DFT results

[HISS] Hf2Mo2V in R-3m: density of states N(E) averaged over approximately E_F ± 0.2 eV = 0.676 states/eV per atom
[OFR2] AgGa2InLa in C2: density of states N(E) averaged over approximately E_F ± 0.4 eV = 0.306 states/eV per atom
[MACE-MPA-0 (machine-learned potential)] CdGe2PdY in I-4m2: formation energy = -0.54 eV per atom
[HISS] HfNi2Si2 in I4/mmm: average volume per atom = 13.2 Å3/atom
[HSE06+D3(BJ)] YLu2F3Br6 in C2/m, +0.5% uniaxial strain along [001]: calculated band gap E_g = 4.84 eV
[HISS] Ge3La2Pt in Imm2: average volume per atom = 22.9 Å3/atom
[r2SCAN+SOC] Ag4PdSr in P-6m2: formation energy = -0.28 eV per atom
[r2SCAN+rVV10] TeZr3 in P4/mmm: density of states N(E) averaged over approximately E_F ± 0.2 eV = 1.150 states/eV per atom
[HSE12] AsCu4 in I4/m: calculated band gap E_g = 0.00 eV
[r2SCAN+D3(BJ)-ATM] Ir2SrZn in R-3m: formation energy = -0.28 eV per atom
[DFT-PBEsol] AlNi3Zn3 in R-3m: C44 = 43.37 GPa, VRH Poisson's ratio = 0.341, polycrystalline P-wave velocity = 5.385 km s⁻¹, transverse sound velocity v_t of the polycrystalline aggregate = 2.648 km s⁻¹, Debye temperature (elastic) = 378.4 K
[DFT-r2SCAN] Al3AsGaN3 in Pm, +1.6% axial strain along [100] at fixed cross-section: lowest q = 0 optical phonon frequency ν_opt (minus sign if imaginary) = 98.20 cm^-1
[DFT-PBEsol] KNa2VO4 in I-42m: electron effective mass = 2.22 m₀
[DFT-r2SCAN] Sr2SnPbSi in Pm, -2.4% biaxial strain in the (010) plane: unit cell dimension a = 4.074 Å, unit-cell parameter b = 4.806 Å, c-axis length = 7.956 Å, ρ_calc = 5.832 g cm⁻³, mean nearest-neighbour distance = 2.934 Å, shortest Pb–neighbor distance in the first coordination shell = 2.659 Å
[DFT-HSE06] MoP in P-6m2: density of states N(E) averaged over approximately E_F ± 0.4 eV = 0.313 states/eV per atom
[HSE06+BSE] lithium hexafluoroarsenate(V) (LiAsF6) in C2/m: ground-state direct-exciton binding energy = 3.662 eV, lowest dipole-allowed exciton energy = 5.669 eV, refractive index at λ = 589 nm from the Bethe–Salpeter equation = 1.464
[DFT-r2SCAN] CsVS2 in C2/c, -3% uniaxial strain along [010]: maximum local spin moment = 0.000 μB
[SevenNet-l3i5 (machine-learned potential)] Al2Ni5Zn in Cmmm (remark: without LO-TO splitting): highest-frequency Γ mode without LO–TO splitting = 324 cm^-1
[optPBE-vdW] CuMgSc in I4mm (remark: without LO-TO splitting): highest-frequency Γ mode without LO–TO splitting = 243 cm^-1
[r2SCAN+D3(BJ)] PtS6SnTi in R3, biaxial ε_∥ = -1.2%, (0001) plane: elastic strain energy = 2.884 meV per atom, average in-plane stress (σ_xx + σ_yy)/2 (tensile > 0) = -1.868 GPa
[DFT (LDA)] Ru2Pt3 in R-3m: density of states N(E) averaged over approximately E_F ± 0.2 eV = 1.045 states/eV per atom
[DFT-r2SCAN] In9MoNb2 in Fmmm: avg. distance from Nb to its 12 NNs = 3.086 Å
[DFT-PBEsol] AsCl3Mg3 in Pm-3m: B_0 = 53 GPa
[DFT-r2SCAN] CN4Si2 in Aea2, +2.4% axial strain in the [100] direction: lowest q = 0 optical phonon frequency ν_opt (minus sign if imaginary) = 102.5 cm^-1